DFT results

ωB97M-V//r²SCAN+rVV10 run on HfO2(-111) (monoclinic, hydroxylated, terminal OH 2.3/nm², bridging OH 2.3/nm²), reaction O-[C3H9Si]* + HfCl4 → O-HfCl3* + [C3H9Si]Cl at a full inhibitor layer of (dimethylamino)trimethylsilane (bound by SiMe3(NMe2) + H* → SiC3H9* + C2H7N; 3.1 per nm²), less one molecule per cell,, 1.31 nm² periodic slab model (remark: not checked against measurements; the reference layer relaxed to a lower form) finished: transition-state energy (relative to the separated reactants) = -1.23 eV, activation barrier (from the adsorbed state) = 1.52 eV, reaction energy (from the separated reactants to the adsorbed products) = -1.97 eV, reaction energy (from the separated reactants to the separated products) = -1.32 eV
transition-state theory on optB88-vdW//r²SCAN+rVV10 run on bare W(110), reaction Hf(MeCp)2Me2 → C14H19Hf* + H* (by C-H scission; Hf(MeCp)2Me2 = dimethylbis(methylcyclopentadienyl)hafnium) at a full inhibitor layer of butanethiol (bound by BuSH → C4H9S* + ½ H2; 6.1 per nm²), 1.48 nm² cell, gas at 10 Pa (remark: not checked against measurements; from a constrained structure, not a true saddle; the final products' energy is unknown; the inhibitors move aside, over an unknown barrier; with estimated vibrations) finished: log10 of the net rate per site in s⁻¹, ignoring competing reactions (150 °C) = -78.5, log10 of the net rate per site in s⁻¹, ignoring competing reactions (250 °C) = -64.1, log10 of the net rate per site in s⁻¹, ignoring competing reactions (350 °C) = -54.3